DFT results

| crystal | symmetry | system | method | density of states N(E) averaged over approximately E_F ± 0.2 eV [states/eV per atom] |
|---|---|---|---|---|
| AuZn5 | P-62m | (10-10) surface, 16.5 Å film | DFT (r2SCAN) | 0.195 |